Calculated properties

NaBeAs (space group P63/mmc)
functional: r²SCAN
electronic dielectric constant: 7.08
vibrational part of the static dielectric constant: 3.85
index of refraction (n): 2.66
double refraction: 0.424
electronic zero-frequency reflectivity R(0): 0.206
αe: 8.95 Å³ per formula unit

B2Cu2S3Se (space group C2)
functional: r²SCAN with spin–orbit coupling
thermopower of the undoped material at 900 K assuming DOS-proportional scattering: -878 μV/K